PBEsol run on Ir3 Mo1 in Pm3̄m finished: phonon-limited resistivity at 300 K = 14.7 μΩ cm
r2SCAN run on Pd2 Sb1 Sc1 in I4/mmm (remark: doubtful) finished: resistivity from phonons at 300 K (in the basal plane) = 119.5 μΩ cm, resistivity from phonons at 300 K (along c) = 86.77 μΩ cm, electron-phonon coupling constant λ = 0.340, electrons' mean free path at 300 K = 6.856 nm
HSE12s run on As1 Cd3 Cl1 I2 in Pm finished: computed band gap = 1.60 eV
HSE06 run on Ag2 Ga1 Sr1 in R3̄m finished: formation energy = -0.26 eV/atom
HSE06+BSE run on Sc2InAlN4 in R-3m finished: refractive index at 589 nm with excitons = 2.845
rVV10 run on Hf1 Se1 Te2 in P2₁/m finished: bulk modulus = 40 GPa
PET-OMAD-S+D3(BJ) (machine-learned potential) run on Sr2ZnSbBi in Pmmn finished: lowest optical phonon at the zone centre (negative if imaginary) = 31.96 cm⁻¹
M08-SO run on Hf1 O4 Sn1 in I4̄m2, +1.6% biaxial strain in (110), no Poisson relaxation finished: computed smallest direct gap = 7.838 eV